First-principles data

a-InGaZnO₄ cooled at a rate of 3 × 10¹² K/s, O atom (bonded to 1 In, 2 Ga and 1 Zn; 2.79 Å from the defect) at interstitial H (charge +1; as a hydroxyl; nearest metals Ga at 2.5 Å, Zn at 2.7 Å, Zn at 2.7 Å, In at 2.8 Å and Zn at 2.8 Å) | DFT (r2SCAN) (remark: not checked against measurements; a learned potential made the glass; without the cell's charged background, about 0.2 eV higher per unit of positive charge; with the core hole its sign may differ) | initial-state O 1s core-level binding energy shift relative to the O average in the defect-free film 0.47 eV | initial-state oxygen 1s core-electron binding energy minus that of the same atom without the defect 0.01 eV
a-InGaZnO (In:Ga:Zn = 5:1:6), O atom (bonded to 2 In and 1 Zn; to 2 In and 2 Zn without the defect; 2.21 Å from the defect) at an O vacancy holding one H (charge +1; as H on metal; the missing O was bonded to 2 In and 2 Zn; nearest metals Zn at 2.2 Å, In at 2.2 Å, Zn at 2.6 Å, Zn at 2.6 Å and In at 2.7 Å) | DFT (r2SCAN) (remark: not checked against measurements; a learned potential made the glass; without the cell's charged background, about 0.2 eV higher per unit of positive charge; with the core hole its sign may differ) | initial-state O 1s core-level binding energy shift relative to the O average in the defect-free film -0.17 eV | initial-state oxygen 1s core-electron binding energy minus that of the same atom without the defect -0.21 eV
amorphous indium gallium oxide with an atomic In:Ga ratio of 3:1, O atom (bonded to 3 In and 1 Ga; 2.93 Å from the defect) at an O vacancy (charge 0; the missing O was bonded to 2 In and 2 Ga; nearest metals Ga at 1.8 Å, In at 1.9 Å, Ga at 2.2 Å, In at 2.7 Å and Ga at 3.3 Å) | DFT (r2SCAN) (remark: not checked against measurements; a learned potential made the glass; it may ionize in a larger cell; with the core hole its sign may differ) | initial-state O 1s core-level binding energy shift relative to the O average in the defect-free film -0.33 eV | initial-state oxygen 1s core-electron binding energy minus that of the same atom without the defect 0.01 eV
a-InGaZnO (In:Ga:Zn = 1:4:1), O atom (bonded to 2 Ga and 2 Zn; 2.98 Å from the defect) at an O vacancy holding one H (charge +1; as H on metal; the missing O was bonded to 3 Ga; nearest metals Ga at 1.8 Å, Ga at 2.0 Å, Ga at 2.2 Å, Ga at 3.1 Å and Zn at 3.1 Å) | DFT (r2SCAN) (remark: not checked against measurements; a learned potential made the glass; without the cell's charged background, about 0.2 eV higher per unit of positive charge; with the core hole its sign may differ) | initial-state O 1s core-level binding energy shift relative to the O average in the defect-free film 0.67 eV | initial-state oxygen 1s core-electron binding energy minus that of the same atom without the defect 0.12 eV
a-InGaZnO (In:Ga:Zn = 1:2:1), O atom (bonded to 2 In and 2 Ga; 2.74 Å from the defect) at an O vacancy holding two H (charge 0; as two H on metals; the missing O was bonded to 3 In; nearest metals In at 2.1 Å, In at 2.1 Å, In at 2.1 Å, Ga at 3.2 Å and Zn at 3.7 Å) | DFT (r2SCAN) (remark: not checked against measurements; a learned potential made the glass; with the core hole its sign may differ) | initial-state O 1s core-level binding energy shift relative to the O average in the defect-free film 0.04 eV | initial-state oxygen 1s core-electron binding energy minus that of the same atom without the defect 0.13 eV
a-InGaZnO (In:Ga:Zn = 4:2:3), O atom (bonded to 2 In and 1 Ga; 3.15 Å from the defect) at an O vacancy holding two H (charge +2; as one H on metal and a hydroxyl; the missing O was bonded to 2 In and 2 Ga; nearest metals Ga at 1.8 Å, Ga at 2.2 Å, In at 2.4 Å, In at 2.5 Å and Zn at 3.5 Å) | DFT (r2SCAN) (remark: not checked against measurements; a learned potential made the glass; without the cell's charged background, about 0.2 eV higher per unit of positive charge; with the core hole its sign may differ) | initial-state O 1s core-level binding energy shift relative to the O average in the defect-free film -0.12 eV | initial-state oxygen 1s core-electron binding energy minus that of the same atom without the defect 0.33 eV
amorphous indium gallium oxide with an atomic In:Ga ratio of 1:1, O atom (bonded to 2 In and 1 Ga; 3.79 Å from the defect) at an O vacancy (charge +2; the missing O was bonded to 3 In and 1 Ga; nearest metals In at 2.2 Å, Ga at 2.3 Å, In at 2.5 Å, In at 2.6 Å and Ga at 3.8 Å) | DFT (r2SCAN) (remark: not checked against measurements; a learned potential made the glass; without the cell's charged background, about 0.2 eV higher per unit of positive charge; with the core hole its sign may differ) | initial-state O 1s core-level binding energy shift relative to the O average in the defect-free film -0.35 eV | initial-state oxygen 1s core-electron binding energy minus that of the same atom without the defect -0.09 eV
amorphous In-Ga-Zn oxide (In:Ga:Zn = 1:3:6), O atom (bonded to 1 Ga and 3 Zn; 2.73 Å from the defect) at an O vacancy holding one H (charge -1; as H on metal; the missing O was bonded to 1 In, 2 Ga and 1 Zn; nearest metals Ga at 1.7 Å, Ga at 1.7 Å, Zn at 1.9 Å, In at 2.6 Å and Ga at 3.2 Å) | DFT (r2SCAN) (remark: not checked against measurements; a learned potential made the glass; metals trap two of the electrons, and in HSE06 such forms are almost never as stable as charge +1; without the cell's charged background, about 0.2 eV higher per unit of positive charge; with the core hole its sign may differ) | initial-state O 1s core-level binding energy shift relative to the O average in the defect-free film 0.52 eV | initial-state oxygen 1s core-electron binding energy minus that of the same atom without the defect -0.12 eV
amorphous indium gallium oxide with an atomic In:Ga ratio of 1:2, O atom (bonded to 3 Ga; 2.79 Å from the defect) at an O vacancy (charge +2; the missing O was bonded to 4 Ga; nearest metals Ga at 2.1 Å, Ga at 2.1 Å, Ga at 2.1 Å, Ga at 2.2 Å and Ga at 3.3 Å) | DFT (r2SCAN) (remark: not checked against measurements; a learned potential made the glass; without the cell's charged background, about 0.2 eV higher per unit of positive charge; with the core hole its sign may differ) | initial-state O 1s core-level binding energy shift relative to the O average in the defect-free film 0.24 eV | initial-state oxygen 1s core-electron binding energy minus that of the same atom without the defect 0.20 eV
a-InGaZnO (In:Ga:Zn = 10:1:1), O atom (bonded to 4 In; to 3 In without the defect; 3.55 Å from the defect) at an O vacancy holding one H (charge +1; as H on metal; the missing O was bonded to 3 In; nearest metals In at 2.1 Å, In at 2.3 Å, In at 2.4 Å, In at 2.9 Å and Zn at 3.2 Å) | DFT (r2SCAN) (remark: not checked against measurements; a learned potential made the glass; without the cell's charged background, about 0.2 eV higher per unit of positive charge; with the core hole its sign may differ) | initial-state O 1s core-level binding energy shift relative to the O average in the defect-free film 0.01 eV | initial-state oxygen 1s core-electron binding energy minus that of the same atom without the defect 0.13 eV
amorphous In-Ga-Zn oxide (In:Ga:Zn = 4:1:1), O atom (bonded to 3 In; 2.96 Å from the defect) at an O vacancy holding two H (charge 0; as two H on metals; the missing O was bonded to 3 In and 1 Zn; nearest metals In at 2.1 Å, In at 2.1 Å, In at 2.1 Å, In at 3.3 Å and In at 3.8 Å) | DFT (r2SCAN) (remark: not checked against measurements; a learned potential made the glass; includes a lasting rearrangement of the glass; with the core hole its sign may differ) | initial-state O 1s core-level binding energy shift relative to the O average in the defect-free film -0.36 eV | initial-state oxygen 1s core-electron binding energy minus that of the same atom without the defect 0.05 eV
a-InGaZnO (In:Ga:Zn = 2:1:2), O atom (bonded to 2 In and 1 Ga; 2.89 Å from the defect) at an O vacancy (charge +2; the missing O was bonded to 3 In; nearest metals In at 2.2 Å, In at 2.9 Å, In at 3.0 Å, Zn at 3.1 Å and Ga at 3.6 Å) | DFT (r2SCAN) (remark: not checked against measurements; a learned potential made the glass; without the cell's charged background, about 0.2 eV higher per unit of positive charge; with the core hole its sign may differ) | initial-state O 1s core-level binding energy shift relative to the O average in the defect-free film 0.41 eV | initial-state oxygen 1s core-electron binding energy minus that of the same atom without the defect 0.22 eV
amorphous gallium zinc oxide with an atomic Ga:Zn ratio of 2:1, O atom (bonded to 2 Ga and 1 Zn; 3.13 Å from the defect) at an O vacancy holding one H (charge +1; as H on metal; the missing O was bonded to 2 Ga and 1 Zn; nearest metals Ga at 1.8 Å, Zn at 2.0 Å, Ga at 2.5 Å, Zn at 3.1 Å and Ga at 3.3 Å) | DFT (r2SCAN) (remark: not checked against measurements; a learned potential made the glass; without the cell's charged background, about 0.2 eV higher per unit of positive charge; with the core hole its sign may differ) | initial-state O 1s core-level binding energy shift relative to the O average in the defect-free film -0.20 eV | initial-state oxygen 1s core-electron binding energy minus that of the same atom without the defect -0.15 eV
amorphous In-Ga-Zn oxide (In:Ga:Zn = 1:1:4), O atom (neighbours Ga at 1.84 Å (which has 3 O), Zn at 1.96 Å (4 O), In at 2.07 Å (6 O); 3.0 Å from the defect) at an O vacancy (charge 0; the missing O was bonded to 1 Ga and 2 Zn; nearest metals Zn at 1.5 Å, Ga at 1.6 Å, Zn at 1.8 Å, Zn at 3.4 Å and In at 3.6 Å) | DFT (r2SCAN) (remark: not checked against measurements; a learned potential made the glass; with the core hole its sign may differ) | initial-state O 1s core-level binding energy shift relative to the O average in the defect-free film -0.51 eV | initial-state oxygen 1s core-electron binding energy minus that of the same atom without the defect -0.14 eV
amorphous In-Ga-Zn oxide (In:Ga:Zn = 2:1:3), O atom (neighbours Ga at 1.84 Å (which has 4 O), Zn at 1.95 Å (4 O), In at 2.19 Å (6 O); 3.5 Å from the defect) at an O vacancy holding one H (charge -1; as H on metal; the missing O was bonded to 1 In, 1 Ga and 2 Zn; nearest metals In at 1.9 Å, Ga at 1.9 Å, Zn at 2.4 Å, Zn at 2.4 Å and Zn at 3.4 Å) | DFT (r2SCAN) (remark: not checked against measurements; a learned potential made the glass; it may ionize in a larger cell; metals trap two of the electrons, and in HSE06 such forms are almost never as stable as charge +1; without the cell's charged background, about 0.2 eV higher per unit of positive charge; with the core hole its sign may differ) | initial-state O 1s core-level binding energy shift relative to the O average in the defect-free film -0.22 eV | initial-state oxygen 1s core-electron binding energy minus that of the same atom without the defect -0.88 eV
amorphous Ga2O3, O atom (bonded to 3 Ga; 3.45 Å from the defect) at interstitial H (charge -1; as a hydroxyl; nearest metals Ga at 2.5 Å, Ga at 2.6 Å, Ga at 2.6 Å, Ga at 2.7 Å and Ga at 3.0 Å) | DFT (r2SCAN) (remark: not checked against measurements; a learned potential made the glass; metals trap two of the electrons, and in HSE06 such forms are almost never as stable as charge +1; without the cell's charged background, about 0.2 eV higher per unit of positive charge; with the core hole its sign may differ) | initial-state O 1s core-level binding energy shift relative to the O average in the defect-free film -0.01 eV | initial-state oxygen 1s core-electron binding energy minus that of the same atom without the defect -0.03 eV
amorphous In-Zn oxide (In:Zn = 1:3), O atom (bonded to 2 In and 1 Zn; to 2 In and 2 Zn without the defect; 2.58 Å from the defect) at an O vacancy holding two H (charge 0; as two H on metals; the missing O was bonded to 2 In and 2 Zn; nearest metals Zn at 1.9 Å, Zn at 2.3 Å, In at 2.4 Å, In at 2.6 Å and Zn at 2.7 Å) | DFT (r2SCAN) (remark: not checked against measurements; a learned potential made the glass; includes a lasting rearrangement of the glass; with the core hole its sign may differ) | initial-state O 1s core-level binding energy shift relative to the O average in the defect-free film -0.05 eV | initial-state oxygen 1s core-electron binding energy minus that of the same atom without the defect -0.14 eV
amorphous indium zinc oxide with an atomic In:Zn ratio of 1:1, O atom (bonded to 4 In; 3.10 Å from the defect) at an O vacancy (charge +2; the missing O was bonded to 4 In; nearest metals In at 2.3 Å, In at 2.3 Å, In at 2.3 Å, In at 2.5 Å and In at 3.3 Å) | DFT (r2SCAN) (remark: not checked against measurements; a learned potential made the glass; the structure isn't a minimum in HSE06; includes a lasting rearrangement of the glass; without the cell's charged background, about 0.2 eV higher per unit of positive charge; with the core hole its sign may differ) | initial-state O 1s core-level binding energy shift relative to the O average in the defect-free film -0.19 eV | initial-state oxygen 1s core-electron binding energy minus that of the same atom without the defect -0.08 eV
a-InGaZnO (In:Ga:Zn = 1:3:2), O atom (bonded to 1 In, 1 Ga and 2 Zn; 2.56 Å from the defect) at interstitial H (charge -1; as H on metal; nearest metals Zn at 1.6 Å, Ga at 2.2 Å, Zn at 2.7 Å, Ga at 2.9 Å and In at 3.0 Å) | DFT (r2SCAN) (remark: not checked against measurements; a learned potential made the glass; usually not the lowest form at this charge; without the cell's charged background, about 0.2 eV higher per unit of positive charge; with the core hole its sign may differ) | initial-state O 1s core-level binding energy shift relative to the O average in the defect-free film 0.69 eV | initial-state oxygen 1s core-electron binding energy minus that of the same atom without the defect -0.01 eV
amorphous In-Zn oxide (In:Zn = 2:1), O atom (bonded to 3 In; 1.89 Å from the defect) at an O vacancy (charge +2; the missing O was bonded to 4 In; nearest metals In at 2.0 Å, In at 2.1 Å, In at 2.3 Å, In at 2.6 Å and In at 3.4 Å) | DFT (r2SCAN) (remark: not checked against measurements; a learned potential made the glass; without the cell's charged background, about 0.2 eV higher per unit of positive charge; with the core hole its sign may differ) | initial-state O 1s core-level binding energy shift relative to the O average in the defect-free film 0.25 eV | initial-state oxygen 1s core-electron binding energy minus that of the same atom without the defect 0.45 eV
amorphous Ga-Zn oxide (Ga:Zn = 1:2), O atom (bonded to 2 Ga and 1 Zn; 3.82 Å from the defect) at an O vacancy holding two H (charge +2; as one H on metal and a hydroxyl; the missing O was bonded to 2 Ga and 1 Zn; nearest metals Ga at 1.8 Å, Ga at 1.9 Å, Zn at 2.3 Å, Zn at 2.7 Å and Zn at 3.6 Å) | DFT (r2SCAN) (remark: not checked against measurements; a learned potential made the glass; without the cell's charged background, about 0.2 eV higher per unit of positive charge; with the core hole its sign may differ) | initial-state O 1s core-level binding energy shift relative to the O average in the defect-free film 0.45 eV | initial-state oxygen 1s core-electron binding energy minus that of the same atom without the defect 0.06 eV
a-InGaZnO (In:Ga:Zn = 1:1:2), O atom (bonded to 2 In and 2 Zn; 2.63 Å from the defect) at an O vacancy (charge 0; the missing O was bonded to 2 Ga and 1 Zn; nearest metals Ga at 1.4 Å, Ga at 1.4 Å, Zn at 2.1 Å, In at 3.1 Å and Zn at 3.2 Å) | DFT (r2SCAN) (remark: not checked against measurements; a learned potential made the glass; with the core hole its sign may differ) | initial-state O 1s core-level binding energy shift relative to the O average in the defect-free film 0.04 eV | initial-state oxygen 1s core-electron binding energy minus that of the same atom without the defect 0.22 eV
amorphous indium zinc oxide with an atomic In:Zn ratio of 5:1, O atom (bonded to 4 In; to 3 In without the defect; 3.77 Å from the defect) at interstitial H (charge -1; as a hydroxyl; nearest metals In at 2.5 Å, In at 2.6 Å, In at 2.6 Å, In at 2.7 Å and In at 3.0 Å) | DFT (r2SCAN) (remark: not checked against measurements; a learned potential made the glass; it may ionize in a larger cell; metals trap two of the electrons, and in HSE06 such forms are almost never as stable as charge +1; includes a lasting rearrangement of the glass; without the cell's charged background, about 0.2 eV higher per unit of positive charge; with the core hole its sign may differ) | initial-state O 1s core-level binding energy shift relative to the O average in the defect-free film 0.16 eV | initial-state oxygen 1s core-electron binding energy minus that of the same atom without the defect 0.48 eV
a-InGaZnO (In:Ga:Zn = 2:3:1), O atom (bonded to 2 Ga and 1 Zn; 2.31 Å from the defect) at an O vacancy (charge 0; the missing O was bonded to 1 In and 3 Ga; nearest metals In at 1.8 Å, Ga at 2.0 Å, Ga at 2.3 Å, Ga at 2.3 Å and Zn at 3.5 Å) | DFT (r2SCAN) (remark: not checked against measurements; a learned potential made the glass; with the core hole its sign may differ) | initial-state O 1s core-level binding energy shift relative to the O average in the defect-free film 0.06 eV | initial-state oxygen 1s core-electron binding energy minus that of the same atom without the defect 0.47 eV